| Compound | Symmetry | Case | Theory | Result |
|---|---|---|---|---|
| (001)-oriented Fe2RuTe3Se3 surface | #19 | ISPIN = 1 | r2SCAN+rVV10 | E_vac − E_VBM 5.05 eV |
| Ti5In3 | #193 | - | r²SCAN | root-mean-square Fermi speed ⟨v_F²⟩^(1/2) 1.43 10⁵ m/s; unscreened plasma frequency along a 0.81 eV; ħω_p,b 0.81 eV; plasma frequency along the c axis 1.71 eV |
| rhombohedral alite (tricalcium silicate) | - | - | r²SCAN | net spin moment 0.00 μB/atom |
| SbTe4 | #12 | - | rev-vdW-DF2 | ΔHf 0.00 eV per atom |
| HfZr2Ta2O11 | Pnma | - | r²SCAN | ΔHf -3.44 eV per atom |
| Ti3Nb3W2O16 | C2 | - | optB86b-vdW | ΔHf -2.71 eV per atom |
| NiTi2O5 | #15 | - | r²SCAN | ΔHf -2.79 eV per atom |
| CaPtSn2O6 | Cmmm | temperature: 300 | Boltzmann equation in r2SCAN | mean ratio of phonon line width to phonon frequency at 300 K (DFT-BTE, r2SCAN) 1.20 %; r2SCAN BTE coherent share of κ_lat at 300 K 1.00 % |
| SrRu2O6 | #162 | - | r²SCAN | modulus of rigidity 43 GPa; E 113 GPa |
| magnesium nitride | #166 | - | r²SCAN | volume per atom 14.4 A^3/atom |
| BaInO | #51 | - | phonons alone in PBEsol, at 300 K | electron mean free path λ (300 K) 6.7 nm |
| WOI4 | #87 | - | r²SCAN | volume per atom 32.9 A^3/atom |